BaMo(AsO4)2 (space group C2/m)
functional: r2SCAN
ρ: 4.68 g/cm³
energy relative to competing phases: 89 meV per atom
crystal binding energy relative to isolated atoms: 4.94 eV/atom

KO4PrTi (space group P-421m, #113)
functional: r2SCAN
ρ: 4.94 g/cm³
energy relative to competing phases: -31 meV per atom

Ba(BrO3)2·H2O (space group C2/c)
functional: r2SCAN+rVV10
ρ: 4.07 g/cm³
energy relative to competing phases: 79 meV per atom
crystal binding energy relative to isolated atoms: 3.36 eV/atom
experimental value: density 3.99 g/cm³ (monoclinic, 298 K)

BaS4Sc2 (space group Pnma, #62)
functional: r2SCAN
ρ: 3.69 g/cm³
energy relative to competing phases: -20 meV per atom
crystal binding energy relative to isolated atoms: 5.44 eV/atom

Ag16B8BiGa7S32 (space group P1, #1), spin polarization neglected
functional: r2SCANh
ρ: 4.82 g/cm³

OSr3Zn (space group Pm-3m, #221)
functional: r2SCAN
ρ: 4.16 g/cm³
energy relative to competing phases: 75 meV per atom
crystal binding energy relative to isolated atoms: 3.14 eV/atom
N(EF): 0.74 per eV per atom

B7F56FeSn16 (space group Cm, #8)
functional: r2SCAN+rVV10
ρ: 4.21 g/cm³
energy relative to competing phases: 14 meV per atom
crystal binding energy relative to isolated atoms: 4.62 eV/atom

ordered InAs0.25P0.75 (space group Amm2, #38)
functional: r2SCAN
ρ: 4.93 g/cm³
energy relative to competing phases: 5 meV per atom
crystal binding energy relative to isolated atoms: 3.20 eV/atom

Ge2NdNi (space group Cmcm, #63)
functional: r2SCAN
ρ: 7.80 g/cm³
energy relative to competing phases: -34 meV per atom
N(EF): 0.42 per eV per atom

Hf4Ni4Si7 (space group I4/mmm, #139)
functional: r2SCAN
ρ: 9.14 g/cm³
energy relative to competing phases: 11 meV per atom
crystal binding energy relative to isolated atoms: 5.86 eV/atom
N(EF): 0.40 per eV per atom

Ag2HgI2 (space group R-3m, #166)
functional: optB86b-vdW
ρ: 6.02 g/cm³
energy relative to competing phases: 94 meV per atom

O15Sr5Ta4 (space group P-3m1, #164)
functional: r2SCAN+rVV10
ρ: 7.35 g/cm³
energy relative to competing phases: 14 meV per atom
crystal binding energy relative to isolated atoms: 6.95 eV/atom

Ni3Sn4Th3 (space group I-43d, #220)
functional: r2SCAN
ρ: 9.94 g/cm³
energy relative to competing phases: 20 meV per atom
crystal binding energy relative to isolated atoms: 5.12 eV/atom
N(EF): 1.08 per eV per atom

H3NaO6PoRb2 (space group R3, #146), spin polarization neglected
functional: r2SCAN
ρ: 4.56 g/cm³
crystal binding energy relative to isolated atoms: 3.44 eV/atom

CdGeO3 ilmenite (space group R-3)
functional: r2SCAN
ρ: 6.82 g/cm³
energy relative to competing phases: 9 meV per atom
crystal binding energy relative to isolated atoms: 4.30 eV/atom
experimental value: CdGeO3 (diopside type, C2/c): density 5.7 g/cm³ (direct density measurement)

Ba7Mn6O19 (space group C2/m, #12)
functional: r2SCAN
ρ: 6.14 g/cm³
energy relative to competing phases: 2 meV per atom
crystal binding energy relative to isolated atoms: 5.38 eV/atom